DFT results

| formula | symmetry | system | functional | result |
|---|---|---|---|---|
| tetragonal HfTiN₂ | #123 | (110) slab, 6.6 Å slab | PBEsol | average DOS within approximately ±0.2 eV of the Fermi level 0.417 states/eV per atom |
| cubic Ta₂MoCo | #225 | (110) slab, 8.8 Å slab | PBEsol | average DOS within approximately ±0.2 eV of the Fermi level 0.867 states/eV per atom; near-EF spin polarization 9.55 %; largest local magnetic moment (spin contribution) 0.764 μ_B |
| hexagonal molybdenum mononitride (MoN) | #194 | (101̄0) slab, 12.3 Å slab | BLYP | average DOS within approximately ±0.2 eV of the Fermi level 0.547 states/eV per atom |
| rhombohedral AgAl | #166 | (112̄0) slab, 10.2 Å slab | optB88-vdW | average DOS within approximately ±0.2 eV of the Fermi level 0.406 states/eV per atom |
| eta-AuSn4 | Ccce | (001) surface, 6.5 Å film | PBE | average DOS within approximately ±0.2 eV of the Fermi level 0.531 states/eV per atom |
| tetragonal niobium(IV) sulfide (NbS₂) | #136 | (001) slab, 8.2 Å slab | PBEsol | average DOS within approximately ±0.2 eV of the Fermi level 0.543 states/eV per atom |
| TiSSe | P63mc | sheet, 4 layers | optB88-vdW | average DOS within approximately ±0.2 eV of the Fermi level 0.194 states/eV per atom |
| moly disilicide (MoSi₂) | - | (001)-oriented slab, about 8 Å thick, with germanium in place of the outermost silicon | LDA | average DOS within approximately ±0.2 eV of the Fermi level 0.582 states/eV per atom |